DFT results

Formula & Space group & Theory & Neel temperature [K] & Mean field temperature [K] & Curie Weiss temperature [K] \\
\hline
Cu3TiO4 & Pnnm, No. 58 & r²SCAN+U & 2.4 & 16 & 0.063 \\